elementary step NH2* → NH* + H* on NH-precovered Rh(211) (9.4 NH/nm²), slab area 1.07 × 10⁻¹⁴ cm² per cell by r2SCAN+rVV10//rev-vdW-DF2 (remark: not checked against measurements; the slab's lower magnetic state isn't used) → reaction energy (each species adsorbed separately) 0.86 eV